{"formula": "isolated neutral Os–Bi atom pair", "case": "lowest electronic state found, relative to the separate atoms", "xc": "scalar-relativistic ωB97M-V", "remark": "not checked against measurements", "interaction energy at a separation of 0.45 Å [eV]": 8211.3, "interaction energy at a separation of 0.5 Å [eV]": 5702.8, "interaction energy at a separation of 0.6 Å [eV]": 2980.8, "interaction energy at a separation of 0.7 Å [eV]": 1676.4, "interaction energy at a separation of 0.8 Å [eV]": 985.0, "interaction energy at a separation of 0.9 Å [eV]": 599.9}
{"formula": "isolated neutral Co–Hg atom pair", "case": "lowest electronic state found, relative to the separate atoms", "xc": "scalar-relativistic PBE0", "remark": "not checked against measurements", "interaction energy at a separation of 2.4 Å [eV]": -0.031}